| Compound | Symmetry | System | Method | Result | experimental value |
|---|---|---|---|---|---|
| Na6LaSb3 | R-3m | - | HSE06 | net magnetic moment 0.0 μB/atom | - |
| Pr4W8Si8C3 | P4/mmm | - | r²SCAN | formation energy -0.4 eV/atom | - |
| Pa-Os compound PaOs2 | P6_3/mmc | - | r²SCAN | density 18.88 g/cm³; energy above competing phases 28 meV/atom; cohesive energy 7.84 eV/atom; states at Fermi level 1.29 per eV per atom | - |
| Bi2CoMnO6 (bismuth cobalt manganese oxide) | C2/c | - | r²SCAN+U | net magnetic moment 0.6 μB/atom | - |
| (110) alpha′-FeCo surface | - | - | r²SCAN | surface energy 2.7 J/m2 | - |
| SmRh3O6 | C2/m | - | r²SCAN | volume 13 Å³/atom | - |
| cubic BaF2 | - | temperature: 300 | r²SCAN | lattice thermal conductivity along c at 300 K by the Boltzmann equation in r2SCAN 7.98 W/(m K) | thermal conductivity 11 W/(m K) (single crystal, 300 K) |
| Sc7Ti2TaN10 (scandium titanium tantalum nitride) | C2/m | (31-4)-oriented surface | r²SCAN | surface energy 1.4 J/m2 | - |
| CdZnHfS4 | Imma | - | r²SCANh | theoretical least direct gap 1.62 eV; density 5.38 g/cm³; energy above competing phases 92 meV/atom | - |
| InS (indium sulfide) | Pnnm | carriers: holes, level: amset-hse06, length: 16, thickness: 5, oxide: 1, gates: 2, supply: 0.7, off: -8 | HSE06 | subthreshold swing of the p-type transistor 70 mV per decade; drain-induced barrier lowering of the p-type transistor 55 mV/V; mobility of holes along the channel 54.6 cm²/(V s); rate at which polar phonons scatter the channel's holes 94.9 per ps | - |
| (10-10) wurtzite AlP surface | - | - | r²SCAN+rVV10 | surface energy 1.0 J/m2 | - |
| Nb2O3F3 | R-3m | - | r²SCAN | formation energy -3.1 eV/atom | - |